[r2SCAN] hexagonal GaN, beryllium–scandium defect pair (Beᵢ–Sc(Ga)), charge +2, Cs symmetry, local vibrational mode: the highest of 7, mainly a stretch of N-Be: harmonic ¹⁴N → ¹⁵N isotope shift for an N atom 1.63 Å from the defect Be atom = -7.5 cm^-1
[r2SCAN + Kubo-Greenwood on PBEsol geometries] Ta₆₀Al₁₅C₂₅ as a non-crystalline solid, melt-quenched, atoms at rest (remark: this method missed its lab check on glasses; a learned potential made the glass): residual resistivity ρ_0 = 193 uOhm cm
[RPBE//rev-vdW-DF2] hydrogen loss from adsorbed HCOOH (HCOOH* → HCOO* + H*) on the Rh(211) slab carrying 1.7 preadsorbed C5H4Me groups per nm², 1.78 nm² cell (remark: the layer has a lower arrangement that the search missed; any barrier to entering the layer is left out): transition-state energy referenced to the vapour-phase reactant = -0.04 eV
[r2SCAN] amorphous oxide with a metal composition of In:Ga:Zn = 1:1:2, O atom (bonded to 1 In, 1 Ga and 1 Zn; 3.14 Å from the defect) at an O vacancy (charge 0; the missing O was bonded to 2 In and 1 Ga; nearest metals Ga at 1.5 Å, In at 1.7 Å, In at 2.2 Å, Ga at 3.3 Å and Ga at 3.5 Å) (remark: not checked against measurements; a learned potential made the glass; with the core hole its sign may differ): O 1s BE shift (initial state only) vs. mean O BE of the defect-free film = -0.04 eV, initial-state chemical shift of the O 1s XPS binding energy from the same atom's defect-free value = -0.12 eV
[DD-PBE0 on HSE06 geometries] zircon-type ZrSiO₄, substitutional phosphorus impurity at the silicon site (P(Si)), charge -2, spin 1/2, about C1 symmetry, nucleus: O with 1 Si at 1.67 Å and 2 Zr at 2.12 to 2.14 Å, 2.72 Å from the atom with the most spin (remark: this charge is never the stable one): ¹⁷O Fermi contact term = -17.2 MHz, axial component of the ¹⁷O hyperfine tensor, (A∥ − A_iso)/2 = -1.74 MHz, ¹⁷O nuclear quadrupole coupling e²Qq/h = -2.38 MHz, site spin magnetisation (Voronoi-cell integration) = 0.012 electrons
[r2SCAN] N3≡Ga• dangling bond near the Al₂SiO₅/GaN(0001) interface, 0.9 Å into the GaN from interface 1, the Ga face, (0001), of GaN against Al2SiO5, total charge 0, reaction: among the atoms of Ga• + H2, a step that breaks H-H and forms Ga-H (remark: one path at one site in one model; a more direct path may be much lower; not checked against measurements): E_TS − E_IS = 0.61 eV
[r2SCAN with a full core hole] amorphous oxide with a metal composition of In:Ga:Zn = 3:2:1, O atom (neighbours Ga at 1.84 Å (which has 4 O), In at 2.11 Å (6 O), In at 2.14 Å (5 O); 2.73 Å from the defect) at an O vacancy (charge 0; the missing O was bonded to 1 In and 2 Ga; nearest metals In at 1.7 Å, Ga at 1.8 Å, Ga at 2.6 Å, Ga at 3.1 Å and In at 3.8 Å) (remark: such values missed their lab check; a learned potential made the glass): O K-edge absorption onset shift relative to the same atom without the defect = 0.11 eV, O K-edge absorption centroid shift relative to the same atom without the defect = -0.12 eV
[ωB97M-V/C-PCM//B3LYP-D4] Ge–Si bond oxidation by peracetic acid in water (GeH(SiH₃)₂–SiH₃ cluster model of SiGe), 3 further explicit waters, etchant at 1 mol/L, one-step oxidation (remark: this method missed its lab check; the change with temperature is unreliable; ωB97M-V's barriers for Ge and SiGe are far above those from measured etch rates): log10 of the pseudo-first-order Eyring rate constant per bond in s⁻¹ at 80 °C and 1 mol/L etchant = -6.6
[r2SCAN+rVV10] non-polar orthorhombic (Pbcn) HfO2 with Mg on 3.12% of the cation sites and Nb on 6.25% of the cation sites, stress-free, one quasi-random Hf29Nb2MgO64 cell: cell volume divided by the number of cation sites = 36.18 Å3
[HSE06 on r2SCAN+rVV10 geometries] Te-doped 2H-MoSe₂ (P63/mmc, 6.25% of Se sites substituted, 2.0×10²¹ cm⁻³), bulk layered crystal, periodic array of neutral dopants, at the undoped r2SCAN+rVV10 lattice, no spin-orbit coupling (remark: not checked against measurements): number of free carriers each dopant contributes to the host bands = 0.00, computed E_g (undoped host) = 1.388 eV, computed minimum filled-to-empty band gap E_gap of the doped material across the Brillouin-zone sampling points = 1.310 eV
[rev-vdW-DF2//r2SCAN+rVV10] H-passivated GaP(001) with a 2×2 reconstruction, neutral Bi atom on P's site, one H on each dimer, 1.18 nm² cell (remark: r2SCAN+rVV10 missed its lab check; includes a rearrangement of the surface): segregation energy from the ninth atomic layer to the top atomic layer (a covered site) (negative if favourable) = -0.46 eV
[rev-vdW-DF2] pristine (010) surface of β-Ga₂O₃, ordered monolayer of the carboxylic acid C5H10O2 (R-COOH → RCOO* + H*, R = butyl, H* on a surface anion), 2.91 molecules per nm², 2 per cell (remark: this kind of calculation missed its lab check; such tilts were far too large): mean tilt angle θ of the tails relative to the surface normal = 84 °
[rev-vdW-DF2//r2SCAN+rVV10] FeF3(01-12) at its fivefold site, reaction Fe* + 3 F* → Fe vacancy + FeF3(g) at a top Fe atom (originally bonded to 5 F), 1.33 nm² cell (remark: not checked against measurements): ΔE_des of the etch product = 3.95 eV
[harmonic transition-state theory on optB88-vdW//rev-vdW-DF2] reaction Hf(cyclo[C(CH2)CHCHCHCH])* → Hf* + cyclo[C(CH2)CHCHCHCH]* on Si-terminated HfSi(210) (axes b < c < a) (remark: the same calculation in rev-vdW-DF2 missed its lab check on barriers): base-10 logarithm of the forward reaction rate constant in s⁻¹ at 200 °C = -15.4, base-10 logarithm of the forward reaction rate constant in s⁻¹ at 300 °C = -10.4, base-10 logarithm of the forward reaction rate constant in s⁻¹ at 400 °C = -6.9, log₁₀(k_−1/s⁻¹), reverse step, per site with θ = 1 for each reacting adsorbate, T = 300 °C = 5.2
[binary-encounter-Bethe (BEB) theory on G0W0 levels//ωB97X-D3(BJ)] gaseous Ni(CO)3(PH3), name: tricarbonyl(phosphine)nickel (remark: not checked against measurements): total cross section for ionization by electron impact at 8 eV = 0.00113 Å², total cross section for ionization by electron impact at 10 eV = 0.476 Å², total cross section for ionization by electron impact at 12 eV = 1.05 Å², total cross section for ionization by electron impact at 15 eV = 2.04 Å², total cross section for ionization by electron impact at 20 eV = 5.17 Å², total cross section for ionization by electron impact at 30 eV = 10.5 Å²
[r2SCAN] HfO₂ (polar orthorhombic Pca2₁) doped with Ho on 18.8% of the cation sublattice and charge-balanced by vacancies on 4.69% of O sites, stress-free, one quasi-random Hf26Ho6O61 cell, single domain, axis 1 the long one and 3 along the polarization as counted from fluorite (remark: not checked against measurements; the polar phase is strongly distorted): piezoelectric coefficient d33 = -0.5 pm/V, piezoelectric coefficient d31 = 0.9 pm/V, piezoelectric coefficient d32 = -0.7 pm/V, piezoelectric coefficient d15 = 4.1 pm/V, piezoelectric coefficient d24 = 9.1 pm/V, clamped-film piezoelectric coefficient d33,f along c = -0.35 pm/V
[r2SCAN+rVV10] α-cristobalite SiO₂(101) with a single-silanol density of 4.9 nm⁻², band of the umbrella of CH3 bonded to Si (2 modes per cell) at the reacting site after the step O-H* + SiMe3(NC4H8) → O-SiMe2(NC4H8)* + CH4, 1.6 nm² cell (remark: such values missed their lab check in r2SCAN+rVV10; the product may have lower forms): intensity-weighted ⟨ν̃_harm⟩ = 1275 cm^-1, harmonic freq. (deuterated, H → D) = 1013 cm^-1
[r2SCAN with half a core hole] amorphous oxide with a metal composition of In:Ga:Zn = 1:2:1, O atom (neighbours Ga at 1.82 Å (which has 4 O), Ga at 1.94 Å (5 O), In at 2.05 Å (5 O)), defect-free, quenched sample 7, 1 eV broadening, energy scale calibrated to ZnO's measured peak (remark: not checked against measurements; a learned potential made the glass): peak absorption cross section at the oxygen K edge (1st peak out of 3) = 0.94 Mb, oxygen K-edge photoabsorption cross section at peak 2 of 3 = 1.06 Mb, absolute height of the 3rd of 3 oxygen K-edge absorption peaks = 0.80 Mb
[G₀W₀@r2SCAN + r2SCAN+rVV10 relaxation energies] zinc-blende CdTe (space group #216), substitutional tin impurity at the cadmium site (Sn(Cd)) (remark: spin-orbit coupling matters here, and is left out; not converged with the cell's size; not checked against measurements): E(2+/1+) - E_VBM = 0.72 eV, E(1+/0) - E_VBM = 1.07 eV; vs lab value: CdTe (F-43m): defect level above the valence band 0.8 eV (for Sn, deep donor, Sn2+/3+ level), defect level below the conduction band 0.85 eV (for Sn, deep donor, Cd site)
[HSE06] monoclinic HfO2 (space group P21/c), W on Hf's site next to a vacancy of O, charge -1, spin 3/2, on the O site with 3 Hf at a mean 2.08 Å, about C1 symmetry, nucleus: Hf with 7 O at 2.07 to 2.27 Å, 3.51 Å from the atom with the most spin: site spin magnetisation (Voronoi-cell integration) = 0.011 electrons, d-projected spin magnetization within the atom's PAW sphere = 0.010 electrons
[r2SCAN+rVV10] clean (2 × 1) Si(001) surface, band of the antisymmetric Si-C stretch of C bonded to four Si (the higher in wavenumber of 2 such; one mode per cell) at the reacting site after the step Si2H6(g) → Si2H5* + H* (at the two atoms of one dimer (bare Si and bare C)), 2.4 nm² cell (remark: the product may have lower forms; less sure, as it couples to atoms that were held): proportion of the band due to the named motion = 47 %
[HSE06 on r2SCAN+rVV10 geometries] layered hexagonal (held flat) AlN with Mg on 8.33% of the cation sites and Zr on 8.33% of the cation sites, clamped to the wurtzite phase's (0001) plane at +1% biaxial strain, one quasi-random Al40Mg4Zr4N48 cell (remark: not checked against measurements): VBM relative to the wurtzite film's VBM (anion-aligned) = 1.06 eV, bottom of the conduction band relative to that in the wurtzite film after aligning at the anion sites = 0.12 eV
[r2SCAN-D4//ωB97X-D3(BJ)] gas-phase dissociative ionization e⁻ + MgCl(NEtMe) → Mg(NEtMe)⁺ (rearranged) + Cl + 2 e⁻ (remark: not checked against measurements): E_th (thermochemical, 0 K) = 11.49 eV
[r2SCAN-D4//ωB97X-D3(BJ)] product complex of the gas-phase reaction CoCp(CO)2 + SiF(OSiH3)3 → CoF(CO)2 + Si(OSiH3)3(cyclo[CHCHCHCHCH]), singlet; second reactant: a molecular model of a fluoride; surface modeled: silica (remark: not checked against measurements): relative enthalpy at 298 K (vs. separated reactants) = 171.9 kJ/mol